First-principles data

hybrid DFT (HSE06) gives EuCdPb (P6_3mc) a D(E) averaged from about 0.2 eV below to about 0.2 eV above E_F of 0.087 states/eV per atom, an electron spin polarization in an energy window around E_F of 33.44 % and a largest on-site spin moment of 7.001 Bohr magnetons.
PET-OMAD-S (machine-learned potential) predicts that a neutral vacant Ru site (VRu) (site 2 of 2) in Nb5Ru3 (P4/mmm) (32-atom simulation cell, Ru-rich chemical potentials) has a formation energy of 2.02 eV.
DFT (LDA) predicts that Pd6InSb (P-6m2) has a theoretical band-gap energy of 0.00 eV.
hybrid DFT (HSE06) predicts that the (001) surface of Rh2Cu5 (C2/c) (10.0 Å film) (remark: doubtful: it includes the strain energy of another functional's geometry) has a surface energy per unit area of 1.86 J/m².
HISS gives an Ir-for-Ta substitution (IrTa) in Ta2PdS6 (C2/m) (substitution level 1/6) (remark: doubtful: the average over energy may be far from the value at the Fermi level itself, and can even change the other way) a D(E) averaged from about 0.4 eV below to about 0.4 eV above E_F of 0.010 states/eV per atom.
r2SCAN+rVV10 gives Ge2SnF8 (C2/m) a mean interlayer distance of 4.934 Å.
DFT (PBEsol) gives ordered ZnSe0.375Te0.625 (Cm) a Hill-averaged shear modulus G_H of 24.75 GPa, a Hill Young's modulus E_H of 64.44 GPa and a ν (Hill average) of 0.302.
DFT (r2SCAN) gives La2NiO4 (Cmce) a net spin moment of 0.26 μ_B/atom.
HSEsol predicts that VZn2CdGa3 (C2/m) has a cell volume per atom of 16.3 Å^3/atom.
DFT (r2SCAN) gives a Cu-for-Ca substitution (CuCa) in Ca3PBr3 (Pm-3m) (16.7% Cu-doped) an average bond length at the dopant site (6 nearest neighbors) of 2.904 Å and a relative change in volume per atom of -1.423 %.
DFT (PBEsol) gives Ni8InSn2 (Immm) an elastic Debye temperature θ_D of 335.5 K.
hybrid DFT (HSE06) gives germanium ditelluride (I-42d) a theoretical width of the largest electronic gap close to E_F of 0.317 eV and a theoretical E_LUMO − E_HOMO of 0.317 eV. Experiment gives GeTe2 (phase not stated) an optical gap of 0.84 eV (film, annealed at 80 °C, partly crystallised, Tauc plot).